Calculated properties

Q: What does r2SCAN give for a C–C defect pair (CO–CSi) in low quartz (silica) (charge 0, C1 symmetry, local vibrational mode: the 3rd highest of 3, in a phonon gap) (remark: its lab check passed, but had no case like this)?
A: The ¹²C→¹³C isotope shift of the harmonic frequency with both defect C atoms substituted is -12.1 1/cm and the ¹⁶O → ¹⁸O isotope shift of the harmonic frequency for an O atom 1.33 Å from the defect C atom is -14.5 1/cm.

Q: What does r2SCAN give for Ga on Si's site next to interstitial C in diamond cubic Si (space group Fd-3m) (charge -1, Cs symmetry, local vibrational mode: the highest of 3)?
A: The harmonic isotope shift ν(¹³C) − ν(¹²C) for substitution of the defect C atom is -34.8 1/cm.

Task: estimate the r2SCAN result for a Sn–N defect pair (Sn(Hf)–Nᵢ) in monoclinic hafnium oxide (space group P2₁/c, monoclinic) (charge +1, C1 symmetry, local vibrational mode: the only one) (remark: its lab check passed, but had no case like this).
Answer: change in harmonic vibrational frequency on ¹⁵N labelling of the ¹⁴N atom of the defect -15.0 1/cm and ¹⁶O → ¹⁸O isotope shift of the harmonic frequency for an O atom 1.45 Å from the defect N atom -15.9 1/cm

Q: What does r2SCAN give for a B–Cl defect pair (BC–ClC) in 4H-silicon carbide (4H polytype, charge 0, C1 symmetry, local vibrational mode: the only one, mainly a stretch of Si-B) (remark: may lie within the host's longitudinal optical band)?
A: The isotopic shift Δν in the harmonic approximation (¹⁰B relative to ¹¹B at the B atom of the defect) is 33.5 1/cm and the harmonic frequency shift on substituting ³⁰Si for ²⁸Si at a neighboring site 1.85 Å from the defect B atom is -4.1 1/cm.